Q: What does DFT-LDA give for Sr₃PtO₄ (space group I4/mmm, tetragonal)?
A: The mean atomic volume is 15 Å³/atom.

Q: What does r2SCAN meta-GGA give for K₂Li₂SeTe (space group P4mm, tetragonal) (+1.2% axial strain in the [110] direction)?
A: The mean atomic volume is 27 Å³/atom.